Cs2Al2O9P2 (P-1, triclinic), free holes
functional: HSE06+SOC
remark: The holes are so heavy that they may hop rather than move in bands, which the calculation assumes
highest power factor over relaxation time (300 K): 5.6 ×10¹⁰ W/(m K² s)
highest power factor over relaxation time (600 K): 6.3 ×10¹⁰ W/(m K² s)
highest power factor over relaxation time (900 K): 5.9 ×10¹⁰ W/(m K² s)

AgBi2RhO6 (R3), electrons
functional: r2SCAN+SOC
remark: The undoped crystal's own electrons and holes change the coefficient by 10 μV/K or more up to 10¹⁹ per cm³ at 300 K, up to 10²⁰ at 600 K and up to 10²⁰ at 900 K, and the second set's often at heavier doping and lower temperature too. Those values hang on the gap, and on giving electrons and holes the same relaxation time. r2SCAN usually makes a gap too narrow. HSE06 gives these bands a gap of 0.86 eV
highest power factor over relaxation time (300 K): 14 ×10¹⁰ W/(m K² s)
highest power factor over relaxation time (600 K): 31 ×10¹⁰ W/(m K² s)
highest power factor over relaxation time (900 K): 39 ×10¹⁰ W/(m K² s)